DFT results

r²SCAN predicts that Al9Ca3Mg2 (Immm) has a bare intraband plasma frequency ħω_p of 4.04 eV, a lowest of the three principal unscreened plasma energies of 3.57 eV, a lowest-energy plasmon of 13.16 eV, a quasi-static Q_LSPR (−ε1/ε2) at 633 nm of 0.05, a percentage of solar radiation absorbed by an opaque slab of 35 % and a visible light transmission (VLT) through a 10 nm film of 12 %. r²SCAN gives Ca2Zn2In (Cmmm) a bare intraband plasma frequency ħω_p of 5.48 eV, a lowest of the three principal unscreened plasma energies of 3.30 eV, a lowest-energy plasmon of 11.58 eV, a quasi-static Q_LSPR (−ε1/ε2) at 633 nm of 1.1, a percentage of solar radiation absorbed by an opaque slab of 30 % and a visible light transmission (VLT) through a 10 nm film of 45 %. r²SCAN gives Cu4RuY5 (P4/mmm) a bare intraband plasma frequency ħω_p of 4.43 eV, a lowest of the three principal unscreened plasma energies of 4.15 eV, a lowest-energy plasmon of 12.07 eV, a quasi-static Q_LSPR (−ε1/ε2) at 633 nm of 0.25, a percentage of solar radiation absorbed by an opaque slab of 41 % and a visible light transmission (VLT) through a 10 nm film of 39 %. r²SCAN gives AuNb3Ta4 (Pmmm) a bare intraband plasma frequency ħω_p of 5.17 eV, a lowest of the three principal unscreened plasma energies of 4.43 eV, a lowest-energy plasmon of 20.91 eV, a quasi-static Q_LSPR (−ε1/ε2) at 633 nm of 0.43, a percentage of solar radiation absorbed by an opaque slab of 33 % and a visible light transmission (VLT) through a 10 nm film of 23 %.